Within HSE06, a sulfur-on-cadmium antisite defect in Cd3 S2 Se1 (space group Fdd2) (site 16b, x/a = 0.01, y/b = 0.08, z/c = 0.5) is found to have a transition level above valence band (+2/+1) of 0.28 eV, a transition level below conduction band (+2/+1) of 1.61 eV, a transition level above valence band (+1/0) of 0.55 eV, a transition level below conduction band (+1/0) of 1.35 eV, a transition level above valence band (0/-1) of 1.61 eV and a transition level below conduction band (0/-1) of 0.28 eV. Within HSE06, a hafnium dopant on an aluminum site neighboring a vacant aluminum site in wurtzite aluminum nitride (remark: another spin is within 0.1 eV) is found to have a net spin moment (charge +2) of 2 μB and a net spin moment (charge +1) of 3 μB. A neodymium dopant on a copper site in Cu1 S2 Sc1 (space group P3m1) (in the growth limit that most favours this defect) was studied in r2SCAN with HSE06 band edges (remark: further charges may be stable), where its formation energy with Fermi level at valence band top (charge +2) equals 1.05 eV and its formation energy with Fermi level at valence band top (charge +1) equals 2.80 eV. Within r2SCAN with HSE06 band edges, a vacant strontium site in orthorhombic perovskite strontium hafnate (space group Pnma) is found to have a unpaired electrons (charge +2) of 0.00, a unpaired electrons (charge +1) of 1, a unpaired electrons (charge 0) of 0.00, a unpaired electrons (charge -1) of 1 and a unpaired electrons (charge -2) of 0.00. Within r2SCAN with HSE06 band edges, Y on Sm's site in Sm(IO3)3 (space group P21/c) (in equilibrium with the phases into which the crystal would decompose) (remark: further charges may be stable) is found to have a formation energy with Fermi level in mid gap of 0.05 eV. A strontium dopant on a silver site in Ag1 Al1 S1 Se1 (space group Cc) (in the growth limit that most favours this defect) was studied in r2SCAN with HSE06 band edges, where its formation energy with Fermi level in mid gap equals 1.55 eV. A neutral Ba vacancy in Ba6Sr2Mg (space group C2/m) (site 4i at 0.28 0 0.18, Ba-rich) was studied in r²SCAN, where its unrelaxed formation energy equals 2.25 eV and its change of net moment equals 2.4 μB. Within r2SCAN with HSE06 band edges, N on O's site in TbBi2O4Br (space group P4/mmm) (remark: 4f levels left out) is found to have a transition level above valence band (+3/+2) of 0.93 eV, a transition level below conduction band (+3/+2) of 1.34 eV, a transition level above valence band (0/-1) of 1.26 eV and a transition level below conduction band (0/-1) of 1.02 eV.